r2SCAN run on Rb2CaZnF6 in #225 finished: formation enthalpy = -3.28 eV atom⁻¹
r2SCAN+U run on Mg3NiO4 in #221 finished: electron effective mass = 1.60 m_0
r2SCAN+rVV10 run on Co3AuSb12 in #148 finished: 5p-projected electron count per Sb site in the occupied bands = 3.3, normalized first moment of the occupied Sb 5p projected density of states about EF = -3.72 eV
r2SCAN+rVV10 run on CuPaSn2S5 in #36 finished: Vzz at the Cu nucleus = -3.09 ×10²¹ V/m², EFG asymmetry (Cu) = 0.74, abs(CQ) for Cu = 16.4 MHz, Cu NQR frequency ν_NQR (highest line) = 8.92 MHz
r2SCAN run on Sc2Cr4Si5 in Ibam (remark: metallic, and in good metals electrons carry most of the heat) finished: bulk-to-shear modulus ratio = 0.96, longitudinal wave speed cL = 7.29 km/s, transverse elastic wave velocity vt = 4.81 km/s, average speed of sound = 5.27 km/s, Debye temperature = 655 K, lower limit of lattice thermal conductivity = 1.6 W m-1 K-1
r2SCAN+rVV10 run on AgIrCl6 in #5 finished: in-plane electron effective mass = 4.4 m_0, density of states effective mass for electrons = 8.7 m_0, conduction-band effective DOS at 300 K = 6.5e+20 cm^-3, E(next same-spin CB) − E(lowest CB) = 0.01 eV, effective hole mass = 3.6 m_0, mh* (∥ layers) = 3.1 m_0
r2SCAN run on NbVMo6 in #38 finished: NN Mo–Mo separation = 2.70 angstrom, shortest Nb–Mo bond length = 2.71 angstrom, shortest V–Mo bond length = 2.71 angstrom
r2SCAN run on RbCu4Se3 in #123 finished: mean Bader effective charge QB of Rb = 0.80 e, mean Bader effective charge QB of Cu = 0.41 e, mean Bader effective charge QB of Se = -0.82 e
r2SCAN+rVV10 run on InAlSe3 in #12 finished: in-plane electron effective mass = 0.33 m_0, density of states effective mass for electrons = 0.31 m_0, conduction-band effective DOS at 300 K = 4.3e+18 cm^-3, E_CB2 − E_CB1 = 0.23 eV, effective hole mass = 1.5 m_0, mh* (∥ layers) = 1.2 m_0
HSE06 run on CuCr2O6 in #2 finished: largest magnitude of the magnetisation integrated over one Cr-centred atomic sphere = 0.83 Bohr magnetons, largest magnitude of the magnetisation integrated over one Cu-centred atomic sphere = 0.72 Bohr magnetons, largest magnitude of the magnetisation integrated over one O-centred atomic sphere = 0.16 Bohr magnetons
r2SCAN+rVV10 run on LaRu4Bi12 in #204 finished: Fermi-level density of states g(EF) in the presence of SOC = 0.44 per eV per atom
r2SCAN run on Ca3IrIn3Ge2 in #189 finished: mean Bader effective charge QB of Ca = 1.37 e, mean Bader effective charge QB of Ir = -1.65 e, mean Bader effective charge QB of In = 0.13 e, mean Bader effective charge QB of Ge = -1.41 e